| crystal | case | theory | remark | Ga-Ga distance at the transition state (a bond that the reaction forms) [Å] | Cl-Ga distance at the transition state (a bond that the reaction forms) [Å] | Ga-Cl distance at the transition state (a bond that the reaction breaks) [Å] | lower bound on the transition state's imaginary frequency [cm-1] |
|---|---|---|---|---|---|---|---|
| clean Ga-adatom GaN(0001)-(2×2) surface | reaction GaCl3(g) → GaCl2* + Cl* (dissociative adsorption; GaCl2 goes to the Ga adatom and Cl to the Ga rest atom) at an adatom and the nearest rest atom (bare Ga and bare Ga), 1.05 nm² simulation cell | r2SCAN+rVV10 | the saddle may be that of another motion | 2.83 | 2.21 | 3.48 | 31 |